DFT results

At the DFT-HSE06 level, the (101̄1) facet of B₂Ca₃O₆ (R3̄c) (terminated by O over CaBO, from the bulk band edges) shows an EA of -1.96 eV.

According to DFT-r2SCAN, the (001) facet of AsCaO₃ (P1̄) (terminated by AsO₂ over As, from the bulk band edges) has an EA of 2.60 eV.